Calculated properties

| Formula | Symmetry | Case | Functional | Remark | Result |
|---|---|---|---|---|---|
| Hf$_2$Au | - | (001) surface slab, ≈12-Å-thick layer | DFT-LDA | - | D(E) averaged from about 0.2 eV below to about 0.2 eV above E$_F$ 1.381 states/eV per atom |
| hexagonal WN | #187 | (11$\bar{2}$0) surface, t$_{film}$ = 4.3 Å | DFT (PBE) | - | D(E) averaged from about 0.2 eV below to about 0.2 eV above E$_F$ 0.659 states/eV per atom |
| MnFe2Ni | P4/mmm | (110) surface, 3.4 Å film | DFT (PBE) | - | D(E) averaged from about 0.2 eV below to about 0.2 eV above E$_F$ 1.277 states/eV per atom; spin polarisation near the Fermi level -41.07 %; largest on-site spin moment 3.063 μB |
| orthorhombic ScCoSn | #69 | (110) surface, t$_{film}$ = 9.1 Å | DFT (PBE) | - | D(E) averaged from about 0.2 eV below to about 0.2 eV above E$_F$ 0.817 states/eV per atom |
| tetragonal FeCoPtNi | #99 | - | DFT-LDA | doubtful | D(E) averaged from about 0.2 eV below to about 0.2 eV above E$_F$ 1.207 states/eV per atom; average v$_F$ 2.550 10⁵ m/s |
| monoclinic Ni$_3$In$_2$Bi$_2$ | #12 | (001) surface, t$_{film}$ = 10.2 Å | DFT (PBE) | - | D(E) averaged from about 0.2 eV below to about 0.2 eV above E$_F$ 0.504 states/eV per atom |
| orthorhombic CoNiGe$_2$ | #26 | (010) surface, t$_{film}$ = 11.7 Å | DFT (PBEsol) | - | D(E) averaged from about 0.2 eV below to about 0.2 eV above E$_F$ 0.371 states/eV per atom |
| tetragonal LaAlGe | #109 | (110) surface, t$_{film}$ = 6.2 Å | DFT (PBE) | - | D(E) averaged from about 0.2 eV below to about 0.2 eV above E$_F$ 0.430 states/eV per atom |
| orthorhombic Mo$_2$NiB$_2$ | - | (010) surface, t$_{film}$ = 4.5 Å | r2SCAN meta-GGA | - | D(E) averaged from about 0.2 eV below to about 0.2 eV above E$_F$ 0.274 states/eV per atom |
| Cu2Sb-type MnAlGe | P4/nmm | (001) surface, 11.7 Å film | DFT (PBEsol) | - | D(E) averaged from about 0.2 eV below to about 0.2 eV above E$_F$ 0.518 states/eV per atom; largest on-site spin moment 1.969 μB |
| orthorhombic CoNiSi$_2$ | #25 | - | DFT (PBEsol) | - | D(E) averaged from about 0.2 eV below to about 0.2 eV above E$_F$ 0.405 states/eV per atom; average v$_F$ 3.695 10⁵ m/s; spin polarisation near the Fermi level -18.33 %; largest on-site spin moment 0.256 μB |
| tetragonal PdPb$_2$ | #140 | (100) surface, t$_{film}$ = 10.5 Å | DFT-LDA | - | D(E) averaged from about 0.2 eV below to about 0.2 eV above E$_F$ 0.666 states/eV per atom |
| hexagonal AuCu | #187 | (11$\bar{2}$0) surface, t$_{film}$ = 5.7 Å | DFT (PBE) | - | D(E) averaged from about 0.2 eV below to about 0.2 eV above E$_F$ 0.374 states/eV per atom |
| orthorhombic PtGe | - | (100) surface, t$_{film}$ = 11.5 Å | DFT (PBEsol) | - | D(E) averaged from about 0.2 eV below to about 0.2 eV above E$_F$ 0.329 states/eV per atom |
| AlCu | - | (100) surface slab, roughly 9 Å in thickness, outermost Al sites occupied by Ti | DFT (PBEsol) | - | D(E) averaged from about 0.2 eV below to about 0.2 eV above E$_F$ 0.531 states/eV per atom |
| monoclinic Ag$_2$CuAl | #8 | (010) surface, t$_{film}$ = 8.9 Å | DFT (PBEsol) | - | D(E) averaged from about 0.2 eV below to about 0.2 eV above E$_F$ 0.336 states/eV per atom |